{"formula": "Ga7AlAs8", "sg": "F-43m", "case": "Be on Al's site, an ordered alloy", "xc": "DD-RSH-CAM", "remark": "this method missed its lab check", "highest stable defect charge state [e]": 0.00, "lowest charge state that is stable [e]": -1}
{"formula": "cubic scandium sesquioxide", "case": "scandium-site beryllium (Be_Sc), substitutional on Wyckoff site 24d with 6 oxygen atoms around it at a mean 2.12 Å, each species in equilibrium with its pure element", "xc": "rev-vdW-DF2 with HSE06 band edges", "remark": "not checked against measurements", "midgap formation energy [eV]": 4.48, "most stable charge state with the Fermi level at midgap [e]": -1}
{"formula": "Rh", "sg": "Fm-3m", "case": "free-standing 1.21 nm thick (110) film, 9 atomic layers, with 9.8 F atoms/nm² adsorbed in an ordered layer on the top face, 300 K, current along [001]", "xc": "RPBE on rescaled r²SCAN geometries", "remark": "not checked against measurements; functionals differ widely on its moments", "G_ball/W [G₀/nm]": 17.2, "ballistic conductance per unit area [×10¹⁵ S/m²]": 1.08, "specific ballistic conductance (G/A) divided by its bulk value": 0.466, "σ/σ_bulk (same constant τ)": 0.197, "ballistic conductance relative to the clean film along the same crystal direction": 0.683}
{"formula": "bare (111)-oriented platinum surface", "case": "ordered monolayer of the alkyne C8H6 (R-C≡CH → RCC* + ½ H2, R = phenyl)", "xc": "r²SCAN+rVV10 on rev-vdW-DF2 geometries", "remark": "not checked against measurements; a small difference, which magnifies errors", "differential reaction energy per molecule from 3.75 to 4.28 molecules/nm² (negative = favorable) [eV]": -1.3}
{"formula": "wurtzite aluminium nitride", "sg": "P6_3mc", "case": "aluminum-site cobalt (Co_Al), charge -1, spin 3/2, about C3v symmetry, nucleus: Al with 4 N at 1.86 to 1.90 Å, 3.07 Å from the atom with the most spin, mean of 3 alike", "xc": "r²SCAN on HSE06 geometries", "remark": "the isotropic part lacks core polarization", "isotropic ²⁷Al HFCC [MHz]": 0.84, "²⁷Al anisotropic hyperfine constant b (A∥ = a + 2b) [MHz]": 0.62}
{"formula": "interstitial H near the Si(001)/Si2N2O interface", "case": "depth 2.7 Å in Si (interface 1), bonded to 1 N in charge state +1 and to 1 Si in charge state -1", "xc": "DFT-HSE06", "remark": "one site in one model; one charge is only metastable; its depth differs with its charge; this method missed its lab check; includes rebonding", "ε_vert(0→+1) − EV(Si) [eV]": 0.64, "reorganization energy in the final charge state, q = 0 → +1 [eV]": 0.69, "configuration coordinate displacement ΔQ for the +1/0 transition [amu^½ Å]": 5.4}
{"formula": "BN", "sg": "F-43m", "case": "O on N's site next to a vacancy of B, charge -1, spin 1/2, about Cs symmetry, nucleus: N with 3 B at 1.51 to 1.52 Å, with the most spin", "xc": "DFT-HSE06", "¹⁴N HFC principal value Aii (lowest in magnitude) [MHz]": 21.0, "¹⁴N principal hyperfine coupling constant (middle by magnitude) [MHz]": 21.1, "largest-magnitude principal value of the ¹⁴N hyperfine tensor [MHz]": 122, "core-polarization correction to the ¹⁴N Fermi-contact hyperfine coupling [MHz]": -33.3}
{"formula": "α-cristobalite SiO2(101) with a single-silanol density of 4.9 nm⁻²", "case": "band of the Si-O stretch of OH bonded to Hf and Si (mixed with the torsion of OH bonded to Si; 2 modes per cell) at the reacting site before the step Hf-O-H* + ZnEt2 → Hf-O-ZnEt* + C2H6 (earlier: HfCl4 binds at O-H and loses Cl as HCl, then H2O replaces the grafted group's Cl with OH, releasing HCl (three times)), simulation cell of 1.6 nm²", "xc": "DFT-PBEsol", "remark": "such values missed their lab check in r2SCAN+rVV10", "intensity-weighted centroid of the harmonic frequencies [cm^-1]": 844}
{"formula": "monoclinic HfO2(001) film on an amorphous SiO2 substrate", "case": "O atom (bonded to 4 Hf at 2.11 to 2.19 Å; 3.1 Å from the defect's centre; 2.7 Å into the monoclinic HfO2 from the interface) at an O vacancy (charge -2; 3.5 Å into the monoclinic HfO2 from the interface) in a stack", "xc": "DFT-HSE06", "remark": "one small model of the interface", "oxygen partial atomic charge (IAO scheme, ground state) [e]": -0.77}
{"formula": "non-crystalline InGaZnO4 formed by cooling at 3 kelvin per picosecond", "case": "O atom (neighbours Ga at 1.87 Å (which has 4 O), In at 2.15 Å (6 O), In at 2.16 Å (4 O); 2.44 Å from the defect) at interstitial H (charge -1; as H on metal; nearest metals Ga at 1.8 Å, In at 1.9 Å, Ga at 2.6 Å, In at 2.8 Å and Zn at 3.5 Å)", "xc": "DFT-r2SCAN", "remark": "not checked against measurements; a learned potential made the glass; usually not the lowest form at this charge; includes a lasting rearrangement of the glass; without the cell's charged background, about 0.2 eV higher per unit of positive charge; with the core hole its sign may differ", "initial-state O 1s core-level shift (CLS) from the mean O binding energy in the defect-free film [eV]": -0.49, "ΔEB(O 1s, initial state) with respect to the same site in the defect-free cell [eV]": -0.55}
{"formula": "As replacing Ga near the interface between a HfO2 overlayer and GaAs(110)", "case": "7.1 Å into GaAs from interface 2, lower (110) face of GaAs against HfO2, site bonded to 4 As", "xc": "DFT-HSE06", "remark": "one site in one model; this method missed its lab check", "spacing of the (q/q−1) and (q+1/q) charge transition levels, U_eff = ε(q/q−1) − ε(q+1/q), at q = +1 [eV]": 0.37, "spacing of the (q/q−1) and (q+1/q) charge transition levels, U_eff = ε(q/q−1) − ε(q+1/q), at q = 0 [eV]": 0.81, "spacing of the (q/q−1) and (q+1/q) charge transition levels, U_eff = ε(q/q−1) − ε(q+1/q), at q = -1 [eV]": -0.21}
{"formula": "gaseous GeBrI3", "case": "name: bromotriiodogermane", "xc": "binary-encounter-Bethe (BEB) theory on G0W0 levels//ωB97X-D3(BJ)", "remark": "not checked against measurements", "electron energy at the peak of the ionisation cross section [eV]": 54}